Simulation summary

TASK on r²SCAN geometries predicts that F-43m 3C-SiC with Te impurities filling 3.12% of the Si sites (N_Te = 1.5×10²¹ cm⁻³) (periodic dopant array, charge state q = 0, cell fixed to the undoped r2SCAN lattice, local symmetry -43m, no SOC) (remark: not checked against measurements; another form is close in energy, and other methods may prefer it) has a mean energy of the Te s level in the conduction band (above the valence band edge) of 3.77 eV, a bottom of the Te s level in the conduction band (above the valence band edge) of 3.62 eV, a top of the Te s level in the conduction band (above the valence band edge) of 3.87 eV, a filling of the Te s level in the conduction band of 0.0 % and a share on Te of the Te s level in the conduction band of 28 %.